Calculations on gaseous MoO2Cl2(thf) (name: dichlorodioxo(tetrahydrofuran)molybdenum) with ωB97X-D3(BJ) yield a smallest O-Mo-O angle of 83 degrees and a largest O-Mo-O angle of 173 degrees.